strontium zinc phosphide (SrZn<sub>2</sub>P<sub>2</sub>) (P-3m1, no. 164), temperature: 300 by HSE06 -> lattice thermal conductivity along c at 300 K by the Boltzmann equation in HSE06 6.08 W/(m K)
Mg2AlVO6 (R3), temperature: 300, grain: 20 by HSE06 -> lattice thermal conductivity along c at 300 K by the Boltzmann equation in HSE06 7.76 W/(m K)